rev-vdW-DF2 gives solid Zn2(C5H15N2Si)2(Et)2 (C5H15N2Si has SMILES CN(C)[N-][Si](C)(C)C) (molecular crystal, space group P-1, 1 formula unit per primitive cell, an ordered model of a disordered crystal) a d_avg(Zn–C) of 1.972 angstrom, a d_avg(Zn–N) of 2.068 angstrom, a shortest N···H contact between neighbouring molecules of 2.63 angstrom, a shortest intermolecular d(H···H) of 2.29 angstrom and a shortest C···H contact between neighbouring molecules of 2.87 angstrom.